DFT results

| Crystal | Case | Functional | Remark | Result |
|---|---|---|---|---|
| (0001)-oriented SiO2 in the α-quartz phase with an uncovered, siloxane-bridged surface | reaction BCl3 → BCl2* + Cl* (dissociative adsorption), in-plane supercell area of 1.44 nm² | transition-state theory on HSE06-D3(BJ)//r2SCAN+rVV10 with a ωB97M-V cluster correction | r2SCAN+rVV10 missed its lab check on barriers; may be largely strain | log10 of the reaction rate per free site (s⁻¹) from the gas phase at 1 Torr and 100 °C -40.8; log10 of the reaction rate per free site (s⁻¹) from the gas phase at 1 Torr and 200 °C -32.0; log10 of the reaction rate per free site (s⁻¹) from the gas phase at 1 Torr and 300 °C -26.2; log10 of the reaction rate per free site (s⁻¹) from the gas phase at 1 Torr and 400 °C -22.1; log10(k/s⁻¹) from the adsorbed state at 100 °C -35.0; log10(k/s⁻¹) from the adsorbed state at 200 °C -25.2 |
| amorphous InGaZnO4 | O atom (bonded to 1 In, 1 Ga and 1 Zn; 3.04 Å from the defect) at interstitial H (charge -1; as H on metal; nearest metals Zn at 1.7 Å, In at 1.9 Å, Zn at 2.6 Å, Zn at 3.4 Å and Ga at 3.4 Å) | DFT (r2SCAN) | not checked against measurements; a learned potential made the glass; usually not the lowest form at this charge; without the cell's charged background, about 0.2 eV higher per unit of positive charge; with the core hole its sign may differ | initial-state O 1s core-level binding energy shift relative to the O average in the defect-free film -0.20 eV; O 1s binding energy shift in the initial-state approximation, relative to the same atom without the defect 0.03 eV |